Calculated properties

According to HSE06, Zn$_{Si}$-Ni$_{i}$ in diamond cubic Si (charge 0, spin 1, about C3v symmetry, nucleus: Ni with 1 Zn at 2.30 Å and 6 Si at 2.48 to 2.59 Å, part of the defect and with the most spin) (remark: transition-metal guests' couplings missed their lab check; the ground state is unsure; the orbital term is left out, and may be large) has a ⁶¹Ni anisotropic hyperfine coupling (A$_{∥}$ − A$_{iso}$)/2 of -9.86 MHz.